First-principles data

formula	symmetry	system	method	remark	result	experiment
Cs4CuKO2Te	#123	using the Cs4KCuO2Se cell parameters	r²SCAN	-	⟨dNN⟩ 2.632 Å; ⟨d⟩ from the Te site to its 12 NNs 3.945 Å	-
CHf2NTa2	#65	-	HSE	-	calculated bandgap 0.00 eV	-
AlBO4Zn	#82	+1.6% (001) biaxial strain	vdW-DF3-opt1	-	ΔE vs. the undeformed cell 2.742 meV/atom; mean in-plane stress (negative in compression) 2.909 GPa	-
ordered Sc0.6Ga0.4N	#12	using the Sc3In2N5 cell parameters	HSE	-	calculated bandgap 2.23 eV	-
ordered Ba0.5Ca1.5Zn	#99	-	optB86b-vdW	-	N(E) within ~0.4 eV of EF 0.892 states/eV per atom	-
Ga2GeS	#122	-	GGA-PBEsol	-	ΔHf -0.31 eV per atom	-
Ag2AuC6LiNa2	#5	-	BLYP	-	directional harmonic mean hole mass ⟨1/mh*⟩⁻¹ 1.442 m₀; energy of mixing ΔE_mix (reference states: Na2LiAg3C6 and Na2LiAu3C6, both in space group R32) -1.493 meV/atom	-
ScSnY	#129	-	r²SCAN	-	basal-plane ρe-ph at room temperature 54.30 μΩ cm; ρph(300 K) along c 66.10 μΩ cm; electron-phonon coupling parameter 0.223; electron mean free path (EMFP) at room temperature 5.518 nm	-
ordered Cs1.5Rb0.5S	#115	at p = 1 GPa	r²SCAN	-	ΔV/V0 -5.458 %	-
4H-SnS2	P63mc	-	MS-PBEl	doubtful: it includes the strain energy of another functional's geometry	ΔHf -0.34 eV per atom	SnS2 (P-3m1): formation enthalpy -154 kJ/mol (298 K)
As2Be2Mg	#164	-	HSE	-	calculated smallest direct gap 3.159 eV	-
AuC4K3N4	#161	-	GGA-PBEsol	without LO-TO splitting	highest phonon wavenumber at q = 0 (without LO–TO splitting) 2098 cm^-1	-